Simulation summary

r²SCAN predicts that potassium yttrium antimonide (K9Y4Sb7) [R3m] has a magnetic moment per atom of 0.00 μ_B/atom.